Simulation summary

Task: estimate the r2SCAN result for wolframite-type ScTaO4 (P2/c).
Answer: maximum directional lattice thermal conductivity at 300 K from the Boltzmann transport equation with r2SCAN 11.89 W/mK

Q: What does r2SCAN give for Zn$_{2}$AgBO$_{4}$ (#121)?
A: The maximum directional lattice thermal conductivity at 300 K from the Boltzmann transport equation with r2SCAN is 7.32 W/mK.

Task: estimate the r2SCAN result for ScBiCa$_{2}$O$_{6}$ (#14).
Answer: maximum directional lattice thermal conductivity at 300 K from the Boltzmann transport equation with r2SCAN 4.59 W/mK

Q: What does r2SCAN give for ilmenite-type TiCdO$_{3}$?
A: The maximum directional lattice thermal conductivity at 300 K from the Boltzmann transport equation with r2SCAN is 6.47 W/mK and the lattice thermal conductivity enhancement on isotopic purification at 300 K (r2SCAN) is 0.91 %.

Task: estimate the r2SCAN result for MoMg$_{3}$O$_{6}$ (#146).
Answer: maximum directional lattice thermal conductivity at 300 K from the Boltzmann transport equation with r2SCAN 6.74 W/mK

Task: estimate the r2SCAN result for Hg2BeTe3 (Cc) (temperature: 300).
Answer: maximum directional lattice thermal conductivity at 300 K from the Boltzmann transport equation with r2SCAN 0.79 W/mK, isotope-pure κ$_{ph}$ at T = 300 K, averaged over directions (BTE, r2SCAN) 0.72 W/mK, four-phonon (4ph) share of scattering among the phonons responsible for heat transport at 300 K from the Peierls–Boltzmann equation in r2SCAN 27.1 %, phonon mean free path at 50% cumulative lattice thermal conductivity at 300 K (BTE, r2SCAN) 57.2 nm, a-axis lattice thermal conductivity at 300 K (r2SCAN, phonon BTE) 0.70 W/mK and phonon thermal conductivity along b at 300 K from r²SCAN Boltzmann transport calculations 0.70 W/mK

Task: estimate the r2SCAN result for Co$_{2}$CdO$_{4}$ (#227).
Answer: maximum directional lattice thermal conductivity at 300 K from the Boltzmann transport equation with r2SCAN 20.42 W/mK

Task: estimate the r2SCAN result for Sc$_{2}$Sr$_{2}$O$_{5}$ (#55).
Answer: maximum directional lattice thermal conductivity at 300 K from the Boltzmann transport equation with r2SCAN 2.70 W/mK

Task: estimate the r2SCAN result for TiThO$_{4}$ (#141).
Answer: maximum directional lattice thermal conductivity at 300 K from the Boltzmann transport equation with r2SCAN 10.27 W/mK

Q: What does r2SCAN+rVV10 give for In$_{2}$CuAsTe$_{2}$ (#119)?
A: The maximum directional lattice thermal conductivity at 300 K from the Boltzmann transport equation with r2SCAN is 9.74 W/mK and the Δκ$_{L}$/κ$_{L}$ from natural to isotopically pure composition (r2SCAN+vdW, 300 K) is 0.96 %.

Task: estimate the r2SCAN+rVV10 result for InBiTe (#164) (temperature: 300) (remark: without scattering by electrons).
Answer: maximum directional lattice thermal conductivity at 300 K from the Boltzmann transport equation with r2SCAN 4.06 W/mK, isotope-pure κ$_{ph}$ at T = 300 K, averaged over directions (BTE, r2SCAN) 2.93 W/mK, a-axis lattice thermal conductivity at 300 K (r2SCAN, phonon BTE) 4.06 W/mK, phonon thermal conductivity along b at 300 K from r²SCAN Boltzmann transport calculations 4.06 W/mK and κ$_{L}$ along c at 300 K (r2SCAN-BTE) 0.61 W/mK

Task: estimate the r2SCAN result for ScNaSi$_{2}$O$_{6}$ (#15).
Answer: maximum directional lattice thermal conductivity at 300 K from the Boltzmann transport equation with r2SCAN 6.71 W/mK

Task: estimate the r2SCAN result for NdBO$_{3}$ (#2).
Answer: maximum directional lattice thermal conductivity at 300 K from the Boltzmann transport equation with r2SCAN 3.31 W/mK

Task: estimate the r2SCAN result for Cu2CdSiS4 (Pmn21).
Answer: maximum directional lattice thermal conductivity at 300 K from the Boltzmann transport equation with r2SCAN 4.25 W/mK

Q: What does r2SCAN give for HfOS (#198)?
A: The maximum directional lattice thermal conductivity at 300 K from the Boltzmann transport equation with r2SCAN is 9.01 W/mK.

Q: What does r2SCAN give for BeZn$_{3}$Te$_{4}$ (#121) (temperature: 300)?
A: The maximum directional lattice thermal conductivity at 300 K from the Boltzmann transport equation with r2SCAN is 14.99 W/mK, the isotope-pure κ$_{ph}$ at T = 300 K, averaged over directions (BTE, r2SCAN) is 15.19 W/mK, the four-phonon (4ph) share of scattering among the phonons responsible for heat transport at 300 K from the Peierls–Boltzmann equation in r2SCAN is 12.9 %, the phonon mean free path at 50% cumulative lattice thermal conductivity at 300 K (BTE, r2SCAN) is 282.0 nm, the a-axis lattice thermal conductivity at 300 K (r2SCAN, phonon BTE) is 14.99 W/mK and the phonon thermal conductivity along b at 300 K from r²SCAN Boltzmann transport calculations is 14.99 W/mK.

Task: estimate the r2SCAN result for GaAg$_{2}$BTe$_{4}$ (#82).
Answer: maximum directional lattice thermal conductivity at 300 K from the Boltzmann transport equation with r2SCAN 1.24 W/mK

Q: What does r2SCAN+rVV10 give for Ga$_{2}$Mg$_{2}$S$_{5}$ (#164)?
A: The maximum directional lattice thermal conductivity at 300 K from the Boltzmann transport equation with r2SCAN is 14.17 W/mK.

Q: What does r2SCAN give for CdAl4As4Se (Imm2) (temperature: 300)?
A: The maximum directional lattice thermal conductivity at 300 K from the Boltzmann transport equation with r2SCAN is 17.38 W/mK, the isotope-pure κ$_{ph}$ at T = 300 K, averaged over directions (BTE, r2SCAN) is 12.96 W/mK, the four-phonon (4ph) share of scattering among the phonons responsible for heat transport at 300 K from the Peierls–Boltzmann equation in r2SCAN is 11.1 %, the phonon mean free path at 50% cumulative lattice thermal conductivity at 300 K (BTE, r2SCAN) is 154.1 nm, the a-axis lattice thermal conductivity at 300 K (r2SCAN, phonon BTE) is 17.38 W/mK and the phonon thermal conductivity along b at 300 K from r²SCAN Boltzmann transport calculations is 8.23 W/mK.

Q: What does r2SCAN+rVV10 give for monoclinic Ga2CuAgTe2S2 (C2, #5)?
A: The maximum directional lattice thermal conductivity at 300 K from the Boltzmann transport equation with r2SCAN is 1.57 W/mK.

Task: estimate the r2SCAN result for GaZn$_{2}$NaSe$_{4}$ (#121).
Answer: maximum directional lattice thermal conductivity at 300 K from the Boltzmann transport equation with r2SCAN 3.47 W/mK and lattice thermal conductivity enhancement on isotopic purification at 300 K (r2SCAN) 1.7 %

Q: What does r2SCAN give for alpha-Zn$_{2}$BaAs$_{2}$?
A: The maximum directional lattice thermal conductivity at 300 K from the Boltzmann transport equation with r2SCAN is 2.95 W/mK.

Q: What does r2SCAN give for Gd3GaO (Pnma) (temperature: 300) (remark: without scattering by electrons or spins; metallic, and in good metals electrons carry most of the heat; the lattice part leaves out scattering by electrons, so may be too high)?
A: The maximum directional lattice thermal conductivity at 300 K from the Boltzmann transport equation with r2SCAN is 2.47 W/mK, the isotope-pure κ$_{ph}$ at T = 300 K, averaged over directions (BTE, r2SCAN) is 2.17 W/mK, the a-axis lattice thermal conductivity at 300 K (r2SCAN, phonon BTE) is 2.03 W/mK, the phonon thermal conductivity along b at 300 K from r²SCAN Boltzmann transport calculations is 2.47 W/mK and the κ$_{L}$ along c at 300 K (r2SCAN-BTE) is 1.97 W/mK.

Q: What does r2SCAN give for ferroelectric TaLiO$_{3}$?
A: The maximum directional lattice thermal conductivity at 300 K from the Boltzmann transport equation with r2SCAN is 8.29 W/mK.

Task: estimate the r2SCAN result for pyrochlore Ho$_{2}$Ge$_{2}$O$_{7}$.
Answer: maximum directional lattice thermal conductivity at 300 K from the Boltzmann transport equation with r2SCAN 5.75 W/mK

Q: What does r2SCAN give for Hf$_{2}$Lu$_{2}$O$_{7}$ (#12)?
A: The maximum directional lattice thermal conductivity at 300 K from the Boltzmann transport equation with r2SCAN is 4.65 W/mK.

Q: What does r2SCAN+rVV10 give for ZnLiRbTe$_{2}$ (#119) (temperature: 300)?
A: The maximum directional lattice thermal conductivity at 300 K from the Boltzmann transport equation with r2SCAN is 2.10 W/mK, the isotope-pure κ$_{ph}$ at T = 300 K, averaged over directions (BTE, r2SCAN) is 1.76 W/mK, the four-phonon (4ph) share of scattering among the phonons responsible for heat transport at 300 K from the Peierls–Boltzmann equation in r2SCAN is 19.0 %, the phonon mean free path at 50% cumulative lattice thermal conductivity at 300 K (BTE, r2SCAN) is 14.0 nm, the a-axis lattice thermal conductivity at 300 K (r2SCAN, phonon BTE) is 2.10 W/mK and the phonon thermal conductivity along b at 300 K from r²SCAN Boltzmann transport calculations is 2.10 W/mK.

Task: estimate the r2SCAN result for Li4TiO4 (Cmcm).
Answer: maximum directional lattice thermal conductivity at 300 K from the Boltzmann transport equation with r2SCAN 12.10 W/mK

Q: What does r2SCAN give for SrWN3 (P21/c) (temperature: 300)?
A: The maximum directional lattice thermal conductivity at 300 K from the Boltzmann transport equation with r2SCAN is 4.32 W/mK, the isotope-pure κ$_{ph}$ at T = 300 K, averaged over directions (BTE, r2SCAN) is 3.42 W/mK, the four-phonon (4ph) share of scattering among the phonons responsible for heat transport at 300 K from the Peierls–Boltzmann equation in r2SCAN is 7.3 %, the phonon mean free path at 50% cumulative lattice thermal conductivity at 300 K (BTE, r2SCAN) is 15.5 nm, the a-axis lattice thermal conductivity at 300 K (r2SCAN, phonon BTE) is 3.00 W/mK and the phonon thermal conductivity along b at 300 K from r²SCAN Boltzmann transport calculations is 2.92 W/mK.

Q: What does r2SCAN give for chalcopyrite SnZnAs$_{2}$ (temperature: 300)?
A: The maximum directional lattice thermal conductivity at 300 K from the Boltzmann transport equation with r2SCAN is 18.06 W/mK, the isotope-pure κ$_{ph}$ at T = 300 K, averaged over directions (BTE, r2SCAN) is 17.76 W/mK, the four-phonon (4ph) share of scattering among the phonons responsible for heat transport at 300 K from the Peierls–Boltzmann equation in r2SCAN is 10.5 %, the phonon mean free path at 50% cumulative lattice thermal conductivity at 300 K (BTE, r2SCAN) is 238.2 nm, the a-axis lattice thermal conductivity at 300 K (r2SCAN, phonon BTE) is 16.96 W/mK and the phonon thermal conductivity along b at 300 K from r²SCAN Boltzmann transport calculations is 16.96 W/mK.
In experiments on it, the thermal conductivity is 15 W/(m K) (chalcopyrite, 300 K).

Task: estimate the r2SCAN result for MgTb$_{2}$Se$_{4}$ (#227).
Answer: maximum directional lattice thermal conductivity at 300 K from the Boltzmann transport equation with r2SCAN 4.72 W/mK and lattice thermal conductivity enhancement on isotopic purification at 300 K (r2SCAN) 1.19 %

Q: What does r2SCAN+rVV10 give for CdMgTeS (#160)?
A: The maximum directional lattice thermal conductivity at 300 K from the Boltzmann transport equation with r2SCAN is 7.84 W/mK.